DFT results

Calculations on Bi3SbSi2O10 [P1] with PBEsol yield a calculated band gap of 2.59 eV.
Calculations on CsYIn2I4Br2 [P1] with MACE-MPA-0 (machine-learned potential) yield a transverse speed of sound in a polycrystal of 0.776 km/s and an elastic Debye temperature of 70.76 K.
Calculations on Sr2TeBr2 [R-3m] (+1.5% [0001] uniaxial strain) with rVV10 yield a volume of 37.3 Å³/atom.
Calculations on ZnTiIrGa [F-43m] with HSE06 yield a volume of 14.4 Å³/atom.
Calculations on ordered Mg0.25Hg0.75Se0.25Te0.75 [Cm] with r²SCAN yield a volume of 33.5 Å³/atom.
Calculations on LaNiGe2Si [I4mm] with optB88-vdW yield a volume of 18.7 Å³/atom.
With PBEsol, we obtain for CrS2 [Pa-3] a net moment of 0.68 μB/atom.
With r²SCAN, we obtain for RbKAgAs [P2_1/m] an energy of formation of -0.49 eV/atom.